Simulation summary

compound & system & method & remark & highest Γ-point phonon frequency [1/cm] \\
\hline
ZrS$_{2}$ & atomically thin sheet, +0.75% uniaxial strain along a shortest lattice vector & LDA & without LO-TO splitting & 348 \\